Mo1 Se1 Te1 (No. 58), 2D sheet, 2 monolayers / HSE06+D3 / valence band maximum below the vacuum level 5.32 eV
In2GaP2As (Cm), (010) surface, 6.1 Å film / SCAN+rVV10 / valence band maximum below the vacuum level 5.35 eV
Cd1 Pb2 S1 Te2 (No. 164), (11-20) facet, t_film = 10.8 Å / LDA / valence band maximum below the vacuum level 4.95 eV
scheelite-type cesium pertechnetate, (001) facet, t_film = 13.9 Å / HSE / valence band maximum below the vacuum level 8.49 eV
Be1 Cd1 Te3 Zn1 (No. 156), (11-20) facet, t_film = 8.5 Å / r²SCAN / valence band maximum below the vacuum level 5.56 eV
Cs2MgCl4 (I4/mmm), (100) surface, 10.1 Å film / LDA / valence band maximum below the vacuum level 5.75 eV
Mg1 Pb6 S7 (No. 12), (001) facet, t_film = 9.1 Å / LAK / valence band maximum below the vacuum level 4.80 eV
Mo2 S3 Te1 (No. 12), 2D sheet, thickness 1 layer / HLE17 (remark: doubtful) / valence band maximum below the vacuum level 6.22 eV
Cd4HgSeTe4 (Cm), (010) surface, 9.1 Å film / r²SCAN / valence band maximum below the vacuum level 5.54 eV
Hg1 In6 Te4 (No. 2), (110) facet, t_film = 4.0 Å / MS-PBEl / valence band maximum below the vacuum level 4.64 eV
Cd1 Hg1 Mg2 Se4 (No. 156), (11-20) facet, t_film = 8.6 Å / HSE / valence band maximum below the vacuum level 6.34 eV
Br1 I1 S2 Zr1 (No. 2), 2D sheet, thickness 1 layer / LDA / valence band maximum below the vacuum level 6.06 eV